DFT results

Y2WO6 in P2/c | r²SCANh | computed bandgap energy: 4.65 eV
K6Mg3H4F8 in I-4m2 | TASK | computed bandgap energy: 7.03 eV
Mo3N4 in Pnnm | DFT (r2SCAN) | computed bandgap energy: 0.00 eV
In2Se3 in Cmc21 | TASK | computed bandgap energy: 1.30 eV [observed: In2Se3 (α): band gap 1.35 eV]
beta-Ca3N2 | hybrid DFT (HSE06) | computed bandgap energy: 1.72 eV [observed: Ca3N2 (α, anti-bixbyite, Ia-3): band gap 1.55 eV]
Y2Zr2O7 in Fd-3m | G0W0 with spin-orbit coupling | computed bandgap energy: 4.94 eV
MgSiXe4F14 in I4 | DD-r²SCANH with spin-orbit coupling | computed bandgap energy: 7.06 eV
Y2TeS2 in P-3m1 | hybrid DFT (HSE06) | computed bandgap energy: 2.43 eV